We ran HSE06 hybrid DFT on N≡C3 in place of •Si≡C3 near the {0001} 4H-SiC–SiO$_{2}$ interface (d = 0.8 Å into 4H-SiC, interface 1: SiO$_{2}$/Si-face 4H-SiC(0001)) (remark: one site in one model) and found that its total spin moment in charge state +1 is 1 Bohr magnetons, its distance from the N atom to its nearest bonded neighbor, C, in the +1 charge state is 1.528 angstrom, its IAO partial charge on N (charge state +1) is 0.00 e and its largest Hirshfeld atomic magnetic moment, on N, in charge state +1 is 0.45 Bohr magnetons.